DFT results

| formula | symmetry | theory | result |
|---|---|---|---|
| cubic HfCuAuAl | F-43m | DFT-r2SCAN | incompressibility 154 GPa |
| orthorhombic V4W3Ru | Pmmm | DFT-r2SCAN | bare intraband plasma frequency ħω_p 5.95 eV; lowest unscreened intraband plasma energy over electric-field directions 5.74 eV; energy of the lowest plasmon mode 12.10 eV; plasmonic FOM (−Re ε/Im ε) at 633 nm 0.10; solar-weighted absorptance of an optically thick sample 35 %; T_lum (film thickness 10 nm) 15 % |
| tetragonal Ti2InGa | P4/mmm | DFT-r2SCAN | Ti 3d orbital occupancy per atom 2.9; DOS-weighted average of E − EF over occupied Ti 3d states -1.32 eV; In 5s orbital occupancy per atom 1.1; DOS-weighted average of E − EF over occupied In 5s states -6.42 eV; In 5p orbital occupancy per atom 2.4; DOS-weighted average of E − EF over occupied In 5p states -3.29 eV |
| monoclinic CsAg2HfF8 | C2/m | DFT-r2SCAN | average Cs Bader charge 0.94 e; average Ag Bader charge 1.03 e; average Hf Bader charge 2.91 e; average F Bader charge -0.74 e |